DFT results

crystal & space group & method & remark & single-crystal elastic constant C11 [GPa] & single-crystal elastic constant C12 [GPa] & single-crystal elastic constant C13 [GPa] & single-crystal elastic constant C33 [GPa] & single-crystal elastic constant C44 [GPa] & single-crystal elastic constant C66 [GPa] \\
\hline
BaW2P2 & I4/mmm & DFT (r2SCAN) & elastically unstable & 130 & 182 & 57.5 & 147 & 36.3 & 101 \\